[HSE06 ΔSCF on r2SCAN+rVV10 geometries] clean monoclinic HfO2(-111) slab, F atom (bonded to 2 Hf of the surface; F-surface Hf 2.04 to 2.53 Å) of the adsorbed product of the step WF5* → WF4* + F* (earlier: WF6 dissociates at its bond to F), adsorbate coverage of 0.76 per nm² (remark: its lab check passed, but had no case like this; the product may have lower forms): core-level F 1s binding energy (from the vacuum level of the adsorbate-free surface, calibrated to one measured line) = 689.18 eV